DFT results

LAK + Boltzmann transport with a constant mean free path run on CuAuSn in I4/mmm, r2SCAN structure (remark: not checked against measurements) finished: transverse orbital magnetoresistance Δρ/ρ (averaged over three axes, with field times mean free path at 100 T nm) = 1.8 %, transverse orbital magnetoresistance Δρ/ρ (averaged over three axes, with field times mean free path at 1000 T nm) = 39 %, longitudinal orbital magnetoresistance Δρ/ρ (averaged over three axes, with field times mean free path at 100 T nm) = 0.66 %, longitudinal orbital magnetoresistance Δρ/ρ (averaged over three axes, with field times mean free path at 1000 T nm) = 12 %
r2SCAN run on Ca₂Cu in Pnma, r2SCAN structure, axes b < a < c (remark: without dispersion, so weakly bound layers or chains may lie too far apart) finished: mean Fermi velocity = 4.81 ×10⁵ m/s
LC-ωPBE-D3(BJ)/SMD//B3LYP-D4 run on the aqueous reaction HF + SiF(OH)(OSiH3)2 → SiH3(OH) + SiF2(OH)(OSiH3), undissociated molecules at 1 mol/L in pure water, no explicit solvent (remark: checked against only a few measurements; the continuum hydrates HF too weakly) finished: Gibbs energy of reaction at 25 °C = -18.1 kJ/mol
HSE06-D3(BJ)//r²SCAN+rVV10 run on (100)-oriented β-ZrF₄ surface, reaction Zr(HCOO)4* → Zr vacancy + Zr(HCOO)4(g) at a top Zr atom (originally bonded to 6 F), 1.54 nm² cell (remark: not checked against measurements; a state may be metastable) finished: desorption energy of the etch product = 4.05 eV